First-principles data

At the r2SCAN+rVV10 level, the short-circuited TiB2/wz-Al0.75Sc0.25N/TiB2 heterostructure (Ti-terminated electrodes, all layers (0001)-oriented) (8 cation planes thick, ordered alloy with zigzag chains of the rarer cation, AlB2-type TiB2 strained to fit the film, abrupt single-domain model, planes counted from the interface that the polarization points away from) (remark: not checked against measurements; the electrode is strained by up to 6.8%) shows a mean cation Bader charge q_Bader in cation plane 1 of 2.24 e, a mean cation Bader charge q_Bader in cation plane 2 of 2.26 e, a mean cation Bader charge q_Bader in cation plane 3 of 2.26 e, a mean cation Bader charge q_Bader in cation plane 4 of 2.26 e, a mean cation Bader charge q_Bader in cation plane 5 of 2.26 e and a mean cation Bader charge q_Bader in cation plane 6 of 2.26 e. According to HSE06 ΔSCF on r2SCAN+rVV10 geometries, a Si atom (in F3Si; bonded to 3 F, and to Si of the surface) of reacted SiF4 (split into F3Si (on Si) and F (on Si)) on clean Si(100)-p(2×2) with buckled dimers (coverage 0.85 per nm²) (remark: its lab check passed, but had no case like this; other products may be lower) has a Si 2p3/2 core-level binding energy (CLBE, from the surface's pre-adsorption vacuum level, aligned to one measured peak) of 108.00 eV and a silicon 2p3/2 core-electron binding energy shift (ΔCEBE) from the same level in the substrate of 3.71 eV. According to rev-vdW-DF2, Ir(CO)3 adsorbed on Al/Ir-terminated IrAl(110) (remark: this method missed its lab check) has an energy of formation from Ir(s), CH4(g), H2O(g) and H2(g) of 3.71 eV. At the r2SCAN+rVV10//rev-vdW-DF2 level, the reaction Ru(tmm)(CO)3* → Ru(CO)3* + tmm* on Ru(0001) precovered with 3.8 NH per nm² (1.59 nm² cell, tmm: trimethylenemethane) (remark: the same calculation in rev-vdW-DF2 missed its lab check on clean surfaces' barriers; the barrier may be too high, as the path starts above the reactants' lowest state; DFT didn't follow the whole path; the clean surface's value is doubtful) shows a transition-state destabilization relative to the clean surface, both energies referenced to the gas (positive = less stable) of 1.14 eV. At the HSE06 ΔSCF on r2SCAN geometries level, an As-on-N substitution in beta-silicon nitride (P63/m) (charge +2, on the N site with 3 Si at 1.73 Å, atom: N with 3 Si at 1.89 Å and 1 As at 2.05 Å, 2.0 Å from the defect) (remark: such values missed their lab check) shows a N 1s XPS chemical shift vs. the equivalent site in the defect-free crystal of 2.91 eV and a N 1s BE shift referenced to the mean over N sites in the pristine host of 2.61 eV. At the r2SCAN+rVV10 level, Ir_3/SiO2(101) (α-cristobalite, 4.9 Si-H nm⁻²) (lowest form found, including any reaction with the surface) (remark: this method missed its lab check; it reacts with the surface, and a lower structure may well be missing) shows an energy per atom above the bulk-metal reference of 2.53 eV and a binding energy per atom relative to free atoms (positive = bound) of 5.04 eV. According to DFT-r2SCAN, an O atom (bonded to 2 In, 1 Ga and 1 Zn at 1.86 to 2.56 Å) in a-InGaZnO4 at a low density of 4.75 g/cm³ (defect-free, quenched sample 3) (remark: such values missed their lab check; a learned potential made the glass; the sign means little, as η is near 1) has a ¹⁷O quadrupole coupling constant (C_Q) of -3.05 MHz and an asymmetry parameter η of the electric field gradient tensor of 0.94. At the rev-vdW-DF2 level, the surface step C2H5* + O* → C2H4* + OH* on the (321) face of molybdenum (remark: not checked against measurements) shows a reaction energy with each species adsorbed separately of 0.36 eV.